Simulation summary

Crystal, Space group, Case, Functional, Remark, Result
Rb4Au4Se2TeS, Imm2, -, vdW-DF3-opt1, -, atomic volume 31.7 Å³ per atom
Ge3SeS5, No. 156, constrained to the Pt3SeS5 lattice, r2SCAN+D3(BJ), without LO-TO splitting, highest-frequency Γ mode without LO–TO splitting 372 cm⁻¹
Li5NBr2, No. 71, under an applied pressure of 4 GPa, GGA-PBEsol, without LO-TO splitting, highest-frequency Γ mode without LO–TO splitting 736 cm⁻¹
Ni2ZrP2, No. 164, -, WC, -, DOS within ~0.2 eV of EF 0.742 states/eV per atom
CuSr2O2Cl, No. 166, -, GGA-PBEsol, -, shear modulus (VRH average) 20.08 GPa; VRH-averaged elastic modulus E 53.76 GPa; C11 88.67 GPa; C12 46.15 GPa; C13 36.32 GPa
PtFrClF5, No. 8, -, r²SCAN, -, DOS within ~0.4 eV of EF 0.922 states/eV per atom; shear modulus (VRH average) 3.62 GPa; VRH-averaged elastic modulus E 9.82 GPa; max. Γ phonon freq. (computed cell) 607.4 cm⁻¹; isotropic Poisson ratio (VRH) 0.357; polycrystalline longitudinal elastic wave velocity vl 1.738 km s⁻¹
SrRuIrGa2, I-4m2, -, SOGGA, -, calculated energy gap 0.00 eV
CuBaAs2, No. 63, under biaxial strain of -1.5% in the (001) plane, HSE, -, calculated energy gap 0.00 eV